{"compound": "K2LiAlH6(01-12) slab", "space_group": "R-3m", "system": "outermost layer K, subsurface H", "method": "r2SCAN meta-GGA", "out-of-plane displacement of outer potassium atoms (positive away from the slab centre) [Å]": -0.20}
{"compound": "Ta2Au(100) slab", "space_group": "P4_2/mnm", "system": "outermost layer Au, subsurface 2 Ta", "method": "r2SCAN meta-GGA", "out-of-plane displacement of outer gold atoms (positive away from the slab centre) [Å]": 0.17}
{"compound": "HfNb2C3(10-12) slab", "space_group": "P-3m1", "system": "outermost layer HfNb2C3, subsurface HfNb2C3", "method": "r2SCAN meta-GGA", "out-of-plane displacement of outer niobium atoms (positive away from the slab centre) [Å]": -0.16, "out-of-plane displacement of outer carbon atoms (positive away from the slab centre) [Å]": 0.02, "out-of-plane displacement of outer hafnium atoms (positive away from the slab centre) [Å]": -0.04}
{"compound": "HgCd5O6", "space_group": "C2/m", "system": "(11-1) surface, ending in O over 2 Cd", "method": "r2SCAN meta-GGA", "out-of-plane displacement of outer oxygen atoms (positive away from the slab centre) [Å]": -0.13}
{"compound": "bixbyite In2O3(111) slab", "space_group": "Ia-3", "system": "outermost layer 3 O, subsurface 3 O and 3 O", "method": "r2SCAN meta-GGA", "out-of-plane displacement of outer oxygen atoms (positive away from the slab centre) [Å]": -0.02}
{"compound": "MoN", "space_group": "Pnma", "system": "(100) surface, ending in N over 2 Mo", "method": "r2SCAN meta-GGA", "out-of-plane displacement of outer nitrogen atoms (positive away from the slab centre) [Å]": -0.25}
{"compound": "Sr5CaO6(10-1) slab", "space_group": "C2/m", "system": "outermost layer Sr5CaO6, subsurface Sr5CaO6", "method": "r2SCAN meta-GGA", "out-of-plane displacement of outer oxygen atoms (positive away from the slab centre) [Å]": -0.08, "out-of-plane displacement of outer calcium atoms (positive away from the slab centre) [Å]": -0.15, "out-of-plane displacement of outer strontium atoms (positive away from the slab centre) [Å]": 0.00}
{"compound": "BaNiGe(100) slab", "space_group": "Pnma", "system": "outermost layer BaGe, subsurface Ni", "method": "r2SCAN meta-GGA", "out-of-plane displacement of outer barium atoms (positive away from the slab centre) [Å]": 0.05, "out-of-plane displacement of outer germanium atoms (positive away from the slab centre) [Å]": -0.20}
{"compound": "YCr4Al8(110) slab", "space_group": "I4/mmm", "system": "outermost layer half a plane of Cr, subsurface 2 Al", "method": "r2SCAN meta-GGA", "out-of-plane displacement of outer chromium atoms (positive away from the slab centre) [Å]": -0.11}
{"compound": "Ba4YSbO8(111) slab", "space_group": "Cmmm", "system": "outermost layer O, subsurface 2 Ba", "method": "r2SCAN meta-GGA", "out-of-plane displacement of outer oxygen atoms (positive away from the slab centre) [Å]": -0.09}
{"compound": "SrAgVO4(010) slab", "space_group": "P2_1/m", "system": "outermost layer O, subsurface SrAgVO2", "method": "r2SCAN meta-GGA", "out-of-plane displacement of outer oxygen atoms (positive away from the slab centre) [Å]": -0.17}
{"compound": "Bi2TiO5(110) slab", "space_group": "Cmc2_1", "system": "outermost layer Bi, subsurface O", "method": "r2SCAN meta-GGA", "out-of-plane displacement of outer bismuth atoms (positive away from the slab centre) [Å]": 0.06}
{"compound": "μ-W6Fe7(01-12) slab", "system": "outermost layer half a plane of Fe, subsurface W, Fe and W2Fe2", "method": "r2SCAN meta-GGA", "out-of-plane displacement of outer iron atoms (positive away from the slab centre) [Å]": -0.05}
{"compound": "TeSeO(10-1) slab", "space_group": "P2_1/m", "system": "outermost layer Te, subsurface O", "method": "r2SCAN+rVV10", "out-of-plane displacement of outer tellurium atoms (positive away from the slab centre) [Å]": -0.02}
{"compound": "KAsF6(11-20) slab", "space_group": "R-3m", "system": "outermost layer 2 F, subsurface KAsF2", "method": "r2SCAN meta-GGA", "out-of-plane displacement of outer fluorine atoms (positive away from the slab centre) [Å]": 0.05}
{"compound": "Ho(OH)3(10-11) slab", "space_group": "P6_3/m", "system": "outermost layer half a plane of H, subsurface O, half a plane of H and O", "method": "r2SCAN meta-GGA", "out-of-plane displacement of outer hydrogen atoms (positive away from the slab centre) [Å]": 0.37}
{"compound": "Sr2Zn4InGe3", "space_group": "P-4m2", "system": "(112) surface, ending in Ge over Zn", "method": "r2SCAN meta-GGA", "out-of-plane displacement of outer germanium atoms (positive away from the slab centre) [Å]": 0.09}
{"compound": "Ag2Ti2P2S11(101) slab", "space_group": "Pnma", "system": "outermost layer 2 S, subsurface AgS3", "method": "r2SCAN+rVV10", "out-of-plane displacement of outer sulfur atoms (positive away from the slab centre) [Å]": 0.02}
{"compound": "Sr2MnSb2(101) slab", "space_group": "Pnma", "system": "outermost layer 2 Sr, subsurface 2 Mn, 2 Sr, Sb, 2 Sb, 2 Sr, 2 Sb, Sr2Sb2, SrSb2 and MnSb3", "method": "r2SCAN+rVV10", "out-of-plane displacement of outer strontium atoms (positive away from the slab centre) [Å]": -0.44}
{"compound": "VH2(110) slab", "space_group": "I4/mmm", "system": "outermost layer half a plane of V, subsurface 2 H", "method": "r2SCAN meta-GGA", "out-of-plane displacement of outer vanadium atoms (positive away from the slab centre) [Å]": -0.71}
{"compound": "A15 Ta3Sb(110) slab", "system": "outermost layer half a plane of Sb, subsurface Ta", "method": "r2SCAN meta-GGA", "out-of-plane displacement of outer antimony atoms (positive away from the slab centre) [Å]": -0.02}
{"compound": "BaY2ZnO5(001) slab", "space_group": "Pnma", "system": "outermost layer BaO, subsurface Y", "method": "r2SCAN meta-GGA", "out-of-plane displacement of outer barium atoms (positive away from the slab centre) [Å]": -0.07, "out-of-plane displacement of outer oxygen atoms (positive away from the slab centre) [Å]": -0.04}
{"compound": "ordered Hf0.5Zr0.5Au2(100) slab", "space_group": "P4/mmm", "system": "outermost layer half a plane of ZrAu2, subsurface HfAu2", "method": "r2SCAN meta-GGA", "out-of-plane displacement of outer zirconium atoms (positive away from the slab centre) [Å]": -0.44, "out-of-plane displacement of outer gold atoms (positive away from the slab centre) [Å]": -0.28}
{"compound": "PtHg4(100) slab", "space_group": "Im-3m", "system": "outermost layer half a plane of Hg, subsurface Pt", "method": "r2SCAN meta-GGA", "out-of-plane displacement of outer mercury atoms (positive away from the slab centre) [Å]": 0.30}
{"compound": "β-AgVO3", "space_group": "Cm", "system": "(010) surface, ending in AgVO3 over AgVO3", "method": "r2SCAN meta-GGA", "out-of-plane displacement of outer vanadium atoms (positive away from the slab centre) [Å]": 0.00}
{"compound": "TiCu2(100) slab", "space_group": "Cmcm", "system": "outermost layer Cu, subsurface Ti", "method": "r2SCAN meta-GGA", "out-of-plane displacement of outer copper atoms (positive away from the slab centre) [Å]": 0.03}
{"compound": "Ag5VS4F2(010) slab", "space_group": "Amm2", "system": "outermost layer Ag2F, subsurface S", "method": "r2SCAN meta-GGA", "out-of-plane displacement of outer fluorine atoms (positive away from the slab centre) [Å]": -0.30, "out-of-plane displacement of outer silver atoms (positive away from the slab centre) [Å]": -0.84}
{"compound": "Mg3VO4(201) slab", "space_group": "Cmmm", "system": "outermost layer Mg3VO4, subsurface Mg3VO4", "method": "r2SCAN+U", "out-of-plane displacement of outer oxygen atoms (positive away from the slab centre) [Å]": 0.01, "out-of-plane displacement of outer magnesium atoms (positive away from the slab centre) [Å]": -0.04, "out-of-plane displacement of outer vanadium atoms (positive away from the slab centre) [Å]": -0.01}
{"compound": "RhPt4", "space_group": "I4/m", "system": "(101) surface, ending in half a plane of Rh over Pt", "method": "r2SCAN meta-GGA", "out-of-plane displacement of outer rhodium atoms (positive away from the slab centre) [Å]": -0.26}
{"compound": "W2MnB2", "space_group": "P4/mbm", "system": "(100) surface, ending in half a plane of Mn over B", "method": "r2SCAN meta-GGA", "out-of-plane displacement of outer manganese atoms (positive away from the slab centre) [Å]": 0.14}
{"compound": "Cs6Cr2O7(10-2) slab", "space_group": "P2_1/c", "system": "outermost layer CsO, subsurface Cs", "method": "r2SCAN+U", "remark": "The ionisation energy lies outside the usual range, so it may be wrong", "out-of-plane displacement of outer oxygen atoms (positive away from the slab centre) [Å]": -0.29, "out-of-plane displacement of outer cesium atoms (positive away from the slab centre) [Å]": -0.02}
{"compound": "SrNi2Al9(10-10) slab", "space_group": "P6/mmm", "system": "outermost layer half a plane of SrAl, subsurface 2 Al", "method": "r2SCAN meta-GGA", "out-of-plane displacement of outer strontium atoms (positive away from the slab centre) [Å]": -0.15, "out-of-plane displacement of outer aluminum atoms (positive away from the slab centre) [Å]": 0.08}